Formula & Space group & Theory & Result \\
\hline
Y2MnSnO6 & R3 & r2SCAN+U & mean Y Bader volume 12.8 Å³; mean Mn Bader volume 10.4 Å³; mean Sn Bader volume 10.2 Å³; mean O Bader volume 14.2 Å³ \\
Cs2BaPbSb2 & Pmc21 & r2SCAN+rVV10 & mean Cs Bader volume 40.5 Å³; mean Ba Bader volume 31.5 Å³; mean Pb Bader volume 37.4 Å³; mean Sb Bader volume 52.0 Å³ \\
Li₂PbMgO₄ (lithium lead magnesium oxide) & I-4m2 & r2SCAN & mean Li Bader volume 3.2 Å³; mean Pb Bader volume 13.1 Å³; mean Mg Bader volume 4.7 Å³; mean O Bader volume 14.8 Å³ \\
Pt₃Cu₃Zn₂ intermetallic & Pmmm & r2SCAN & mean Pt Bader volume 17.8 Å³; mean Cu Bader volume 11.1 Å³; mean Zn Bader volume 10.3 Å³ \\
BiMnO₄ (bismuth manganese oxide) & P2/c & r2SCAN+U & mean Bi Bader volume 15.9 Å³; mean Mn Bader volume 6.8 Å³; mean O Bader volume 13.5 Å³ \\
ScAuAl₂ intermetallic & Cmcm & r2SCAN & mean Sc Bader volume 12.1 Å³; mean Au Bader volume 32.9 Å³; mean Al Bader volume 13.6 Å³ \\
C₃₂H₂₆N₂O₁₂ & P-1 & r2SCAN+rVV10 & mean C Bader volume 8.6 Å³; mean H Bader volume 5.4 Å³; mean O Bader volume 16.3 Å³; mean N Bader volume 15.9 Å³ \\
La₂Cu₃InGe₄ (lanthanum copper indium germanide) & P-4m2 & r2SCAN & mean La Bader volume 22.1 Å³; mean Cu Bader volume 15.2 Å³; mean In Bader volume 20.2 Å³; mean Ge Bader volume 21.0 Å³ \\